Calculated properties

formula & system & functional & remark & EB(Rh 3d5/2) (EF = 0, calibrated to one experimental line) [eV] & XPS chemical shift of Rh 3d5/2 from the substrate component [eV] & initial-state contribution to the Rh 3d5/2 core-level shift relative to the substrate peak [eV] & final-state (screening) contribution to the Rh 3d5/2 binding energy shift from the substrate line [eV] \\
\hline
bare Rh(111) surface & surface Rh atom (bonded to 9 Rh, and to Si of the adsorbate; 0.1 Å above the adsorbate-free surface's top heavy atom; one of 2 alike) beside intact adsorbed SiCl2, coverage 1.01 per nm² & r2SCAN ΔSCF on r2SCAN+rVV10 geometries & its lab check passed, but had no case like this; at best metastable, as a reacted form is lower & 307.01 & -0.21 & -0.45 & 0.24 \\